Calculated properties

Within r²SCAN+rVV10, HfSSe (P21/m) is found to have a mean atomic volume of 24 Å^3/atom.
Within r²SCAN+D3(BJ), orthorhombic Au<sub>2</sub>SiSe<sub>3</sub> (No. 36) is found to have a mean atomic volume of 25 Å^3/atom.